DFT results

[r2SCAN+D3(BJ)] Mo4Se3S5 in #8, -3.6% (100) biaxial strain, out-of-plane dimension fixed: average nearest-neighbor distance ⟨dNN⟩ = 2.405 Å, min. Mo–1NN distance = 2.368 Å, d_max from Mo to its first coordination shell = 2.507 Å
[r2SCAN meta-GGA] Cd2FeClBr5 in #156: electronic DOS in a window of about ±0.2 eV centered on the Fermi energy = 0.366 states/eV per atom, spin polarization near the Fermi level = -100 %, largest single-site spin moment (m_max) = 3.618 Bohr magnetons
[PBE+D3(BJ)] Ga4N2PAs in #44 (remark: doubtful): electronic DOS in a window of about ±0.2 eV centered on the Fermi energy = 0.123 states/eV per atom
[SevenNet-l3i5+D3(BJ) (machine-learned potential)] In2SeS in #160: wavenumber of the lowest-lying optical phonon at the Brillouin zone centre (negative if imaginary) = 32.04 cm^-1
[PW91] TiWO5 in I4mm: calculated band gap Eg = 0.67 eV
[GGA-PBE] CeRuPO in P4/nmm, at 10 GPa (remark: doubtful: the run may have ended in a false, metastable or unconverged electronic or spin state): largest single-site spin moment (m_max) = 0.000 Bohr magnetons
[r2SCAN meta-GGA] Al3As2Sb in #119, ε_[001] = -0.75%, uniaxial: harmonic mean of the directional hole effective masses = 0.242 mₑ, energy relative to the unstrained structure = 0.310 meV atom⁻¹, σ (uniaxial, tension positive) = -0.527 GPa
[WC] germanium monosulfide (GeS), 2D sheet, under an in-plane biaxial strain of +2.4%: harmonic mean of the directional hole effective masses = 0.280 mₑ
[r2SCAN meta-GGA] stannite copper cadmium tin sulfide: calculated band gap Eg = 0.29 eV; vs expt.: band gap 1.41 eV
[GGA-PBE] Ni in Im-3m: total magnetic moment per atom = 0.57 μB per atom; vs expt.: Ni (bcc, Im-3m): saturation moment per atom 0.52 μB (film under 3.5 nm thick on GaAs(001))
[GGA-PBEsol] Mn-Au-Ni-In compound MnAuNiIn in #216: electronic DOS in a window of about ±0.2 eV centered on the Fermi energy = 0.570 states/eV per atom, mean Fermi speed = 5.772 10⁵ m/s, spin polarization near the Fermi level = -29.57 %, largest single-site spin moment (m_max) = 3.687 Bohr magnetons
[revTPSS] HfTi3N4 (hafnium titanium nitride) in #12, (001) in-plane biaxial strain of +4.5%: electronic DOS in a window of about ±0.2 eV centered on the Fermi energy = 0.466 states/eV per atom
[GFN1-xTB (tight binding)] W4Se7Te in P3m1, -1.5% biaxial strain in the (0001) plane: atomic volume = 18.4 Å³/atom
[GGA-PBE] HfTiSi2C4 in P3m1, +3% biaxial strain in the (0001) plane, other dimensions held: calculated direct band gap = 1.152 eV
[revPBE] CsH2SbO4 in #4, (001) in-plane biaxial strain of -0.75%: calculated band gap Eg = 2.68 eV
[GGA-PBEsol] K2TaVO6 (potassium tantalum vanadium oxide) in #225: Hill-averaged Poisson ratio = 0.258, polycrystalline longitudinal elastic wave velocity vl = 7.751 km s⁻¹, transverse wave speed cT in a polycrystalline solid = 4.425 km s⁻¹, θD from elastic constants = 644.3 K
[GGA-PBE] PbZnTe2 (lead zinc telluride) in #156, in the PbCdTe2 lattice: calculated band gap Eg = 0.72 eV
[GGA-PBE] CaMgTe2Se8 in #82: electronic DOS in a window of about ±0.4 eV centered on the Fermi energy = 0.472 states/eV per atom
[GGA-PBEsol] CdSnSi2O7 in #5: lattice parameter a = 6.775 Å, cell parameter along the b axis = 8.539 Å, lattice parameter c = 4.680 Å, calculated density = 5.014 g/cm3, average nearest-neighbor distance ⟨dNN⟩ = 1.723 Å, lattice angle β of the conventional cell = 102.4 deg
[PBE+D3(BJ)] Re2S3Se in #156: electronic DOS in a window of about ±0.2 eV centered on the Fermi energy = 0.775 states/eV per atom
[GGA-PBEsol] RbIn3Se2 (rubidium indium selenide) in #191: wavenumber of the lowest-lying optical phonon at the Brillouin zone centre (negative if imaginary) = -49.28 cm^-1
[AM05] CdHgIn2Al2O8 in #6, (001) in-plane biaxial strain of -0.8%: atomic volume = 12.5 Å³/atom
[GGA-PBE] CdAl2HfO6 (cadmium aluminum hafnium oxide) in #164, (0001) in-plane biaxial strain of -1.5%: wavenumber of the lowest-lying optical phonon at the Brillouin zone centre (negative if imaginary) = 73.10 cm^-1, average electronic part of the relative permittivity = 4.306
[GGA-PBEsol] zinc indium selenide (ZnIn2Se4) in #82, (001) in-plane biaxial strain of -2%: lattice parameter a = 5.562 Å, lattice parameter c = 11.73 Å, calculated density = 5.590 g/cm3, average nearest-neighbor distance ⟨dNN⟩ = 2.491 Å, min. Se–1NN distance = 2.449 Å, d_max from Se to its first coordination shell = 2.604 Å; vs expt.: unstrained ZnIn2Se4 (defect chalcopyrite, I-4): a = 5.711, c = 11.42 Å (298 K), density 5.44 g/cm³